Calculated properties

Q: What does r2SCAN+rVV10 give for Cs$_2$BeSe$_2$ (space group Cmmm, No. 65)?
A: The c$_V$(298 K) is 0.264 J g⁻¹ K⁻¹.

Task: estimate the r2SCAN+U result for Lu$_2$NiMnO$_6$ (space group P2$_1$/c, No. 14).
Answer: c$_V$(298 K) 0.342 J g⁻¹ K⁻¹

Q: What does DFT (r2SCAN) give for Cu$_3$TaTeSe$_2$S (space group Cm, No. 8)?
A: The c$_V$(298 K) is 0.273 J g⁻¹ K⁻¹.

Task: estimate the r2SCAN+U result for ZnNiAlO$_4$ (space group C2/c, No. 15).
Answer: c$_V$(298 K) 0.576 J g⁻¹ K⁻¹

Task: estimate the r2SCAN+rVV10 result for NbF4 (space group I4/mmm).
Answer: c$_V$(298 K) 0.610 J g⁻¹ K⁻¹

Task: estimate the DFT (r2SCAN) result for K$_2$Hf$_2$O$_5$ (space group Pnna, No. 52).
Answer: c$_V$(298 K) 0.357 J g⁻¹ K⁻¹

Q: What does r2SCAN+U give for MgNiSiO4 (space group Pnma)?
A: The c$_V$(298 K) is 0.682 J g⁻¹ K⁻¹.

Q: What does r2SCAN+rVV10 give for CaGaAlSe$_4$ (space group P4/nbm, No. 125)?
A: The c$_V$(298 K) is 0.359 J g⁻¹ K⁻¹.

Task: estimate the r2SCAN+rVV10 result for Sn$_2$WO$_5$ (space group P2$_1$/c, No. 14).
Answer: c$_V$(298 K) 0.314 J g⁻¹ K⁻¹

Q: What does DFT (r2SCAN) give for Cu2GaAlSe4 (space group I-42m)?
A: The c$_V$(298 K) is 0.345 J g⁻¹ K⁻¹.

Task: estimate the DFT (r2SCAN) result for KAuO (space group I4/mmm).
Answer: c$_V$(298 K) 0.262 J g⁻¹ K⁻¹

Task: estimate the r2SCAN+U result for Mg2NiF6 (space group P42/mnm).
Answer: c$_V$(298 K) 0.826 J g⁻¹ K⁻¹

Task: estimate the DFT (r2SCAN) result for Ca$_6$CoN$_5$ (space group P6$_3$/mcm, No. 193).
Answer: c$_V$(298 K) 0.678 J g⁻¹ K⁻¹

Task: estimate the DFT (r2SCAN) result for TaVO$_5$ (space group P4/n, No. 85).
Answer: c$_V$(298 K) 0.409 J g⁻¹ K⁻¹

Q: What does DFT (r2SCAN) give for potassium zirconium fluoride (K$_2$ZrF$_6$) (space group C2/c, No. 15)?
A: The c$_V$(298 K) is 0.687 J g⁻¹ K⁻¹.

Q: What does r2SCAN+rVV10 give for Zr$_2$Se$_3$S$_3$ (space group Pm, No. 6)?
A: The c$_V$(298 K) is 0.354 J g⁻¹ K⁻¹.

Q: What does r2SCAN+rVV10 give for barium oxychloride (Ba$_4$OCl$_6$) (space group P6$_3$mc, No. 186)?
A: The c$_V$(298 K) is 0.337 J g⁻¹ K⁻¹.

Task: estimate the r2SCAN+rVV10 result for K$_2$NaInCl$_6$ (space group P2$_1$/c, No. 14).
Answer: c$_V$(298 K) 0.555 J g⁻¹ K⁻¹

Task: estimate the DFT (r2SCAN) result for YAlO$_2$S (space group P4mm, No. 99).
Answer: c$_V$(298 K) 0.535 J g⁻¹ K⁻¹

Q: What does DFT (r2SCAN) give for ZnPtTeO$_6$ (space group P4$_2$nm, No. 102)?
A: The c$_V$(298 K) is 0.340 J g⁻¹ K⁻¹.

Task: estimate the DFT (r2SCAN) result for GeNb$_2$O$_6$ (space group Cc, No. 9).
Answer: c$_V$(298 K) 0.487 J g⁻¹ K⁻¹

Q: What does r2SCAN+U give for MgCoGaO$_4$ (space group P4$_1$22, No. 91)?
A: The c$_V$(298 K) is 0.558 J g⁻¹ K⁻¹.

Q: What does DFT (r2SCAN) give for NdZnAsO (space group P4/nmm, No. 129)?
A: The c$_V$(298 K) is 0.299 J g⁻¹ K⁻¹.

Task: estimate the DFT (r2SCAN) result for Sr2ScAlS5 (space group Cmc2_1).
Answer: c$_V$(298 K) 0.497 J g⁻¹ K⁻¹